DFT results

formula & symmetry & theory & RPA formation energy per H atom [eV] \\
\hline
orthorhombic Y2ScH6 & Immm & derived from the RPA on formation and cohesion (on r2SCAN's orbitals) & -1.08 \\